amorphous AlF₃, reaction AlH2* + F* + SiH4(g) → AlH3* + SiH3F(g) at a top Al atom (originally bonded to 5 F), A = 1.39 nm² per surface cell by HSE06-D3(BJ)//r2SCAN+rVV10 (remark: not checked against measurements; a state may be metastable; one site of one small amorphous model) → ligand uptake energy (negative = exothermic) 1.09 eV